an α-In2Se3-type monolayer of GaInSeTe2 (Te-Ga-Se-In-Te from the bottom), the polar form is the one with its fourfold metal below, in a form with sixfold metals and the middle anion centred (AbCaB), on the polar form's lattice | HSE06 on r²SCAN+rVV10 geometries (remark: not checked against measurements) | total energy referenced to the polar state 882.10 meV per 5-atom cell